Simulation summary

LuRbO$_{2}$ (space group P6$_{3}$/mmc, no. 194), neutral Li interstitial (Li$_{\mathrm{i}}$), 32-atom simulation cell, with respect to the elemental phases by PBEsol+D3(BJ) (remark: doubtful: it includes the strain energy of another functional's geometry) -> ΔE$_{f}$ 1.9 eV
LuSeO3F (space group P21/m), (010) surface, 3.4 Å film by PBEsol -> theoretical energy band gap 3.9 eV
Sr3Pd4Sb4 (space group Pmmm), neutral Sr interstitial, 33-atom cell by AM05 -> density of states N(E) averaged over approximately E$_{F}$ ± 0.4 eV 0.323 states/eV per atom
Si$_{8}$Ge$_{5}$Sn$_{3}$ (space group P1, no. 1), neutral Si vacancy (V$_{\mathrm{Si}}$) (site 6 of 8), 32-atom simulation cell, with respect to the elemental phases by r²SCAN -> ΔE$_{f}$ 1.2 eV